First-principles data

crystal	symmetry	theory	incompressibility [GPa]
CuCo2Ti2	Immm	PET-OMat-S (machine-learned potential)	155